Calculated properties

[DFT (PBEsol)] Ta2NbWO6 [#146] (remark: doubtful: the cell and its end members may not have kept one structure): enthalpy of mixing ΔH_mix from the R3 end members Nb3WO6 and Ta3WO6 = -6.419 meV/atom